DFT results

formula; space group; system; method; remark; result
tantalum hemicarbide; P3̄m1; migration of the iridium interstitial; optB86b-vdW on r2SCAN geometries; not checked against measurements; "migration energy in the (001) plane 3.46 eV; upper bound on the migration barrier for three-dimensional diffusion 3.77 eV; transition-state solution energy of Ir, highest saddle, vs. elemental bulk Ir 8.56 eV"
iridium oxide; P4₂/mnm; migration of the indium interstitial; optB86b-vdW on r2SCAN geometries; "not checked against measurements; a structure wasn't relaxed in its final electronic state; too small to resolve in some methods"; "activation energy for migration in the [001] direction 0.01 eV; barrier to long-range 3D migration 1.28 eV"